{"compound": "CrMoC₂", "space_group": "P4/mmm, No. 123", "system": "in the unit cell of CrTaC₂", "method": "revPBE", "total magnetic moment per atom [μB per atom]": 0.49}
{"compound": "MnNiO₂", "space_group": "P2/m, No. 10", "method": "DFT (PBE)", "total magnetic moment per atom [μB per atom]": 0.00}
{"compound": "MnPtPd₂Ni₄", "space_group": "P4mm, No. 99", "method": "DFT (PBEsol)", "total magnetic moment per atom [μB per atom]": 0.74}
{"compound": "FeNiCdZn", "space_group": "Pmm2, No. 25", "system": "+1.2% biaxial strain parallel to (001)", "method": "DFT (PBE)", "total magnetic moment per atom [μB per atom]": 0.75}
{"compound": "FeCrO₄ (iron(II) chromate)", "system": "two-dimensional crystal, uniaxial ΔL/L0 = -3% along the in-plane direction orthogonal to a shortest lattice vector", "method": "DFT (PBEsol)", "total magnetic moment per atom [μB per atom]": 0.66}
{"compound": "LiFeNbO₄", "space_group": "P4₃22, No. 95", "method": "DFT (r2SCAN)", "total magnetic moment per atom [μB per atom]": 0.00}
{"compound": "NaCrS2", "space_group": "P-3m1", "method": "DFT (PBEsol)", "total magnetic moment per atom [μB per atom]": 0.75}
{"compound": "Rb2V2Al2O7", "space_group": "P1", "method": "PBE+U", "total magnetic moment per atom [μB per atom]": 0.31}
{"compound": "VSi₅C₆", "space_group": "P3m1, No. 156", "system": "ferromagnetic (101̄0) planes stacked antiferromagnetically", "method": "DFT-LDA", "total magnetic moment per atom [μB per atom]": 0.00}
{"compound": "ZnCdNi₄O₈", "space_group": "F4̄3m, No. 216", "method": "revPBE", "total magnetic moment per atom [μB per atom]": 0.28}
{"compound": "Fe3Ge", "space_group": "Pm-3m", "method": "DFT (r2SCAN)", "total magnetic moment per atom [μB per atom]": 1.96, "experiment": "saturation moment per atom 1.65 μB (cubic)"}
{"compound": "MnFePtPd", "space_group": "Pmmm", "method": "DFT-LDA", "remark": "not the ground state", "total magnetic moment per atom [μB per atom]": 1.43}